First-principles data

Calculations on rhombohedral Ta2V3W (space group R-3m) with PET-OMAD-S (machine-learned potential) yield a volume of 15.2 Å^3/atom.
Calculations on tetragonal CdMn2Rh3 (space group P4/mmm) with DFT-LDA yield a magnetization M of 1.27 Bohr magnetons per atom.
With rVV10, we obtain for triclinic C11H13ClN2O (space group P-1) (+1.5% uniaxial strain along [100], other dimensions held) (remark: doubtful: the cell isn't fully relaxed) a hole eff. mass (directional harmonic avg.) of 4.041 m_e, an elastic strain energy of 0.159 meV per atom and a σ_uniaxial (tensile > 0) of 0.291 GPa.
With mBEEF, we obtain for cubic Co4CuTi (space group F-43m) (on the lattice of TiCo4Pt) (remark: doubtful) a magnetization M of 0.85 Bohr magnetons per atom.
With OFR2, we obtain for orthorhombic C4NTi5 (space group Immm) a density of states N(E) averaged over approximately EF ± 0.2 eV of 0.196 states/eV per atom.
Calculations on monoclinic C18H16S2 (space group P21/c) (at 4.5 GPa) with HSE06+D3(BJ) yield a computed direct band gap of 3.274 eV.
With r2SCAN meta-GGA, we obtain for cubic Au3Sn (space group Fm-3m) a density of states N(E) averaged over approximately EF ± 0.2 eV of 0.193 states/eV per atom.
With PET-OMat-S (machine-learned potential), we obtain for VRuCoPt (space group Pmmm) a lowest optical-branch frequency at the BZ center (negative for an imaginary mode) of 72.03 cm^-1.
With r2SCAN meta-GGA, we obtain for cubic AuHfMnRh (space group F-43m) a volume of 16.8 Å^3/atom.
Calculations on orthorhombic Au3SnSr4 (space group Pmm2) with DFT (PBEsol) yield a D_calc of 7.386 g/cc, an average nearest-neighbor distance of 3.082 Å, a unit-cell edge length a of 4.374 Å, a cell length b of 4.684 Å, a unit-cell edge length c of 11.63 Å and an average distance from the Au site to its 2 nearest neighbors of 2.885 Å.
With HSE06 hybrid DFT, we obtain for trigonal CoCsH6Hg (space group P312) (at 3 GPa) a unit-cell edge length a of 4.708 Å, a unit-cell edge length c of 6.009 Å, a D_calc of 5.737 g/cc, an average nearest-neighbor distance of 1.718 Å and an average distance from the Hg site to its 6 nearest neighbors of 2.031 Å.
With HSE06 hybrid DFT, we obtain for Ta4Co7Ag (space group R-3m) (-3% uniaxial strain along [1-100], other dimensions held) a magnetization M of 1.32 Bohr magnetons per atom.